Formula  Space group  Case  Theory  Remark  Metastable transition level above valence band (-1/-2) [eV]  Metastable transition level above valence band (-2/-3) [eV]
o-HfO₂  #29  Mg–Sr defect pair (Mg_Hf–Sr_Hf)  DFT (r2SCAN)  the host may rearrange around Mg_Hf–Sr_Hf(-2)  0.47  1.22